Simulation summary

| compound | system | theory | remark | result |
|---|---|---|---|---|
| SiH3SiH2 adsorbed on Ru(10-15) | - | rev-vdW-DF2 | an adsorbate has partly split; some starts fell apart, so it may be short-lived | net charge of the adsorbed species by Bader analysis 0.39 e; ΔΦ (after minus before adsorption) at one adsorbate per 1.35 nm² -0.11 eV; highest harmonic vibrational frequency of the adsorbate 2133 cm-1 |
| Zn(hfac) adsorbed on Ir(111) | hfac: hexafluoroacetylacetonate | rev-vdW-DF2 | - | net charge of the adsorbed species by Bader analysis -0.22 e; ΔΦ (after minus before adsorption) at one adsorbate per 1.61 nm² 0.00 eV; highest harmonic vibrational frequency of the adsorbate 3018 cm-1 |
| atomic H adsorbed on α-quartz SiO2(10-10) with 7.6 vicinal silanols per nm² | coverage 0.76 per nm² | r2SCAN+rVV10 | - | net charge of the adsorbed species by Bader partitioning 0.01 e; vacuum level shift ΔE_vac due to adsorption -0.01 eV; adsorbate magnetic moment, Hirshfeld spin analysis, magnitude 0.87 μB |
| C₂H₅ adsorbed on the Mo (110) facet | - | rev-vdW-DF2 | - | net charge of the adsorbed species by Bader analysis -0.49 e; ΔΦ (after minus before adsorption) at one adsorbate per 1.12 nm² -0.55 eV; highest harmonic vibrational frequency of the adsorbate 3032 cm-1 |
| SiH₃(OH) on hydroxylated α-Al₂O₃(0001) with 15.3 bridging OH per nm² | coverage 0.73 × 10¹⁴ cm⁻², molecular state | r2SCAN+rVV10 | - | net charge of the adsorbed species by Bader partitioning -0.05 e; vacuum level shift ΔE_vac due to adsorption 0.40 eV |
| F(ads) on Rh(111) predosed with Si to 15.9 atoms per nm² | lateral cell area: 1.01 nm² | rev-vdW-DF2 | - | net charge of the adsorbed species by Bader analysis -0.87 e; adsorption-induced work function shift Δφ 0.10 eV; highest harmonic vibrational frequency of the adsorbate 608 cm-1 |
| B₂H₆/Si(100)-(2×1)-H (one H bonded to each dimer atom) | coverage 0.85 × 10¹⁴ cm⁻², molecular state | r2SCAN+rVV10 | - | net charge of the adsorbed species by Bader partitioning -0.01 e; vacuum level shift ΔE_vac due to adsorption 0.01 eV |
| SF₆/a-HfO₂ with 6.7 surface OH groups per nm² | coverage 0.84 × 10¹⁴ cm⁻², molecular state | r2SCAN+rVV10 | one small patch, and a learned potential made the glass | net charge of the adsorbed species by Bader partitioning -0.05 e; vacuum level shift ΔE_vac due to adsorption -0.06 eV |